anatase-type SnO2 (I41/amd), under biaxial strain of -4.5% in the (100) plane, other dimensions fixed; r²SCAN (remark: doubtful); m_h* (harmonic average over directions) 2.456 m₀